Calculated properties

Crystal, System, Functional, Remark, Result
H⁻ + TaHCl2⁺ ion-pair channel of gas-phase TaH2Cl2 under electron impact, -, B2GP-PLYP-D3(BJ)//ωB97X-D3(BJ), not checked against measurements, thermodynamic threshold (T = 0 K) 10.19 eV
hexagonal BN, "hydrogen-vacancy pair (H_i–Vac_B), at the measured lattice, charge -1, spin 1/2, about C2v symmetry, nucleus: N with 1 H at 1.02 Å and 2 B at 1.40 Å, 2.7 Å from the atom with the most spin", HSE06, -, p-projected spin magnetization within the atom's PAW sphere -0.004 electrons
gas-phase reaction AsMe2 → AsMe + Me, -, r2SCAN-D4//PBE0-D3(BJ), -, "bond dissociation enthalpy, ΔH_298 236.2 kJ mol⁻¹"
unsupported 2-cation-layer (010) slab cleaved from ferroelectric o-ZrO2 (Pca21), "polar axis c, with 2 × (O replaced by 2 F) on each face per 27 Å² cell", LDA on r2SCAN+rVV10 geometries, not checked against measurements, total energy of the corresponding bulk phase relative to the bulk m-phase (P21/c) 40.1 meV per cation